First-principles data

WMoS3Se [P3m1], -3.6% uniaxial strain along [0001], other dimensions held by HSE06@PBE → calculated minimum direct energy gap 1.948 eV
In<sub>3</sub>AlO<sub>6</sub> [Cm] by r2SCAN+D3(BJ) → calculated minimum direct energy gap 1.893 eV
MoWS<sub>4</sub> [P-6m2], +3% uniaxial strain along [11-20] by GFN1-xTB (tight binding) (remark: doubtful: it relaxed to a cell whose proportions differ from the given one's by over 8%) → calculated minimum direct energy gap 0.984 eV; vs lab value: unstrained Mo0.5W0.5S2 (alloy, P63/mmc): smallest direct gap 1.86 eV (300 K, A exciton transition energy, exciton binding not added)
Ge7Si3 [R3m], -3% biaxial strain in the (0001) plane by hybrid DFT (HSE06) → calculated minimum direct energy gap 1.348 eV